Calculations on the (S_O + F_O) complex in monoclinic HfO2 (in its lowest form at each charge) with HSE06 hybrid DFT (remark: its two charges lie on unlike sites or axes; not checked against measurements) yield a transition level above the valence band top at a hydrostatic volume change of -1.5% (+1/-1) of 5.417 eV, a transition level above the valence band top at a hydrostatic volume change of +1.5% (+1/-1) of 5.259 eV, a transition level above the valence band top at -2% biaxial strain in the (001) plane (+1/-1) of 5.223 eV, a transition level above the valence band top at +2% biaxial strain in the (001) plane (+1/-1) of 5.412 eV, a transition level above the valence band top at -1% strain under uniaxial stress along [100] (+1/-1) of 5.395 eV and a transition level above the valence band top at +1% strain under uniaxial stress along [100] (+1/-1) of 5.251 eV.
With HSE06 hybrid DFT, we obtain for the (Y_Al + Mg_Al) complex in alpha-Al2O3 in R-3c (in its lowest form at each charge) (remark: the supercell may bias an open shell's anisotropy; its two charges lie on unlike sites or axes; not checked against measurements) a transition level above the valence band top at a hydrostatic volume change of -1.5% (0/-1) of 1.133 eV, a transition level above the valence band top at a hydrostatic volume change of +1.5% (0/-1) of 1.073 eV, a transition level above the valence band top at -2% biaxial strain in the (001) plane (0/-1) of 1.105 eV, a transition level above the valence band top at +2% biaxial strain in the (001) plane (0/-1) of 0.919 eV, a transition level above the valence band top at -1% strain under uniaxial stress along [100] in the most favourable orientation (0/-1) of 1.115 eV and a transition level above the valence band top at +1% strain under uniaxial stress along [100] in the most favourable orientation (0/-1) of 1.085 eV.